Simulation summary

* AgGaTe2 in I-42d: r2SCAN compression modulus 47 GPa [experiment: bulk modulus = 35.7 GPa (chalcopyrite)]